Computed values

## sapphire (Al<sub>2</sub>O<sub>3</sub>), (10-11) slab, 4.0 Å film
SevenNet-l3i5 (machine-learned potential) results
specific surface energy: 1.88 J m-2
expt.: Al2O3 (R-3c): mean surface energy = 1 J/m² (from equilibrium with liquid nickel, sessile drop)

## Ni-Zn-Al compound NiZnAl<sub>4</sub> (I422, No. 97), (100) slab, 12.1 Å film
r2SCAN results
remark: doubtful: it includes the strain energy of another functional's geometry
specific surface energy: 1.22 J m-2